crystal	space group	system	method	remark	axial component of the ⁴⁷Ti hyperfine tensor, (A∥ − a_iso)/2 [MHz]
zircon-type hafnium(IV) silicate	-	Ti on the Hf site complexed with F on the O site, charge 0, spin 1/2, about Cs symmetry, nucleus: Ti with 7 O at 2.01 to 2.33 Å, part of the defect and with the most spin	r²SCAN on HSE06 geometries	transition-metal guests' couplings missed their lab check; the orbital term is left out, and may be large; in a test radical the isotropic part was over 25% off the all-electron value	15.8
MgO	Fm-3m	Ti on Mg's site next to interstitial H, charge -1, spin 1, about C3v symmetry, nucleus: Ti with 1 H at 1.69 Å and 6 O at 2.23 to 2.25 Å, part of the defect and with the most spin	DD-PBE0 on HSE06 geometries	transition-metal guests' couplings missed their lab check; the orbital term is left out, and may be large	4.16
rutile (titanium(IV) oxide)	-	Ta on the Ti site, charge 0, spin 1/2, about C2v symmetry, nucleus: Ti with 6 O at 1.92 to 2.00 Å, 3.56 Å from the atom with the most spin, mean of 2 alike	DD-PBE0 on HSE06 geometries	hardly checked against measurements for such a metal; the defect's images may have set the spin's place; the orbital term is left out, and may be large	-0.42
cubic yttrium sesquioxide	-	Ti on the Y site, charge 0, spin 1/2, on the Y site with 6 O at a mean 2.28 Å, about S6 symmetry, nucleus: Ti with 6 O at 2.14 to 2.16 Å, part of the defect and with the most spin	r²SCAN on HSE06 geometries	transition-metal guests' couplings missed their lab check; the orbital term is left out, and may be large; in a test radical the isotropic part was over 25% off the all-electron value	-14.8
m-hafnium(IV) oxide	-	Ti on the Hf site complexed with S on the O site, charge -2, spin 1, on the O site with 3 Hf at a mean 2.08 Å, about C1 symmetry, nucleus: Ti with 6 O at 2.16 to 2.31 Å and 1 S at 2.33 Å, part of the defect and with the most spin	HSE06	transition-metal guests' couplings missed their lab check; the orbital term is left out, and may be large	-2.93
wurtzite aluminium nitride	-	Ti on the Al site complexed with S on the N site, charge 0, spin 1, about C3v symmetry, nucleus: Ti with 4 N at 2.04 to 2.42 Å and 1 S at 2.35 Å, part of the defect and with the most spin	PBEsol on HSE06 geometries	transition-metal guests' couplings missed their lab check; the orbital term is left out, and may be large	-5.28